According to DFT-PBEsol, Ge2HfNi2Si2Zr3 [Cm] has a density of states within about 0.4 eV of the Fermi energy of 0.529 states/eV per atom and a mixing energy relative to Hf2NiGeSi and Zr2NiGeSi in the C2/m structure of 4.179 meV atom⁻¹.